DFT results

* H-transfer step from adsorbed BH$_{2}$ to the Mo(321) surface, BH$_{2}$* → BH* + H*: harmonic transition-state theory on rev-vdW-DF2 (remark: this method missed its lab check on barriers) log10 of the forward rate constant in s⁻¹ (200 °C) 10.1, log10 of the forward rate constant in s⁻¹ (300 °C) 10.7, log10 of the forward rate constant in s⁻¹ (400 °C) 11.0, log10 of the backward rate constant in s⁻¹ (300 °C, per site at unit coverages) 9.1
* the reaction Ru(C6H6)(chd)* → Ru(chd)* + C6H6* on Ru(0001), chd: 1,3-cyclohexadiene: harmonic transition-state theory on rev-vdW-DF2 (remark: this method missed its lab check on barriers; the path may rise further; only an estimate, as no saddle converged) log10 of the forward rate constant in s⁻¹ (200 °C) 1.2, log10 of the forward rate constant in s⁻¹ (300 °C) 3.2, log10 of the forward rate constant in s⁻¹ (400 °C) 4.6, log10 of the backward rate constant in s⁻¹ (300 °C, per site at unit coverages) -19.4, log10 of the reaction probability per collision from the gas (300 °C) 0.0